DFT results

## rocksalt MgO with 8 Mg replaced by Be in a supercell of 16 formula units, single stress-free SQS, space group P1, pseudocubic axes a ≤ b ≤ c, single-domain response at 0 K and constant strain
DFT (PBEsol) results
remark: the same calculation in r2SCAN+rVV10 missed its lab check; the rock-salt cell is probably only metastable; the rock-salt cell is far from its ideal form; r2SCAN+rVV10 misses the rise in permittivity seen in real (Be,Mg)O films
smallest principal component of the static permittivity tensor: 8.33
intermediate principal static relative permittivity: 9.45
largest principal zero-frequency dielectric constant: 10.3

## a (110) superlattice of perovskite SrTiO3 and SrHfO3, 2 and 2 cation planes in turn, stress-free, space group Pc, pseudocubic axes a ≤ b, single domain at 0 K and fixed strain
DFT (PBEsol) results
remark: the same calculation in r2SCAN+rVV10 missed its lab check; the cell is polar, so this may be a frozen ferroelectric's response; omits the quantum motion that keeps real SrTiO3 non-polar
smallest principal component of the static permittivity tensor: 30.3
intermediate principal static relative permittivity: 60.0
largest principal zero-frequency dielectric constant: 66.9

## rutile TiO₂ with 1 Ti replaced by La and 1 by V in a supercell of 16 formula units, energetically most favorable arrangement found, no external stress, P1 space group, axes of the rutile parent cell with a ≤ b, single-domain fixed-cell response at 0 K
DFT-LDA results
remark: the same calculation in r2SCAN+rVV10 missed its lab check; the rutile cell is partly reconstructed; the rutile cell can't hold a distortion that may lower it; the cell is polar, so this may be a frozen ferroelectric's response; undoped rutile TiO2 comes out much too soft
smallest principal component of the static permittivity tensor: 74.3
intermediate principal static relative permittivity: 133
largest principal zero-frequency dielectric constant: 229

## perovskite CaTiO3 with 1 Bi for Ca and 1 K for Ca in 8 formula units, lowest arrangement found, stress-free, space group Pm, pseudocubic axes a ≤ b ≤ c, single domain at 0 K and fixed strain
DFT (PBEsol) results
remark: the same calculation in r2SCAN+rVV10 missed its lab check; the perovskite cell's tilts and polarity may come from its cation order; a very soft mode makes the permittivity uncertain along one axis; functionals disagree over twofold along one direction; functionals give different space groups; the cell is polar, so this may be a frozen ferroelectric's response; r2SCAN+rVV10 overestimates undoped CaTiO3's permittivity
smallest principal component of the static permittivity tensor: 29.2
intermediate principal static relative permittivity: 144
largest principal zero-frequency dielectric constant: 179

## layered Ruddlesden-Popper perovskite Sr₄Sn₃O₁₀, unstressed, P21/c symmetry, parent RP axes ordered a ≤ b, single domain, 0 K, fixed strain
DFT (PBEsol) results
remark: the Ruddlesden-Popper cell can't hold tilts that may lower it
smallest principal component of the static permittivity tensor: 14.3
intermediate principal static relative permittivity: 15.7
largest principal zero-frequency dielectric constant: 19.7

## perovskite CaTiO₃:Bi,Na (1 Bi_Ca + 1 Na_Ca per 8 f.u.), lowest-energy config. found, stress = 0, SG Pm, pseudocubic a ≤ b ≤ c, single domain, 0 K, const. strain
DFT (PBEsol) results
remark: the same calculation in r2SCAN+rVV10 missed its lab check; the perovskite cell's tilts and polarity may come from its cation order; the cell is polar, so this may be a frozen ferroelectric's response; r2SCAN+rVV10 overestimates undoped CaTiO3's permittivity
smallest principal component of the static permittivity tensor: 106
intermediate principal static relative permittivity: 349
largest principal zero-frequency dielectric constant: 382

## perovskite-type BaTiO₃ in which lanthanum replaces 4 of the barium atoms and scandium replaces 4 of the titanium atoms in 8 formula units, one SQS, relaxed to zero stress, SG Cc, axes pseudocubic with a ≤ b ≤ c, single-domain state at 0 K, constant-strain
DFT-LDA results
remark: the same calculation in r2SCAN+rVV10 missed its lab check; the cell is polar, so this may be a frozen ferroelectric's response
smallest principal component of the static permittivity tensor: 48.0
intermediate principal static relative permittivity: 54.0
largest principal zero-frequency dielectric constant: 60.2

## Sc-substituted BaZrO₃ perovskite (2 Sc replacing Zr, 1 O vacancy, 8-f.u. cell), most favourable arrangement found, vanishing stress tensor, Amm2, pseudocubic setting a ≤ b ≤ c, single domain at 0 K, mechanically clamped
DFT-LDA results
remark: the same calculation in r2SCAN+rVV10 missed its lab check; functionals disagree on whether it's polar; the cell is polar, so this may be a frozen ferroelectric's response
smallest principal component of the static permittivity tensor: 35.9
intermediate principal static relative permittivity: 43.2
largest principal zero-frequency dielectric constant: 45.9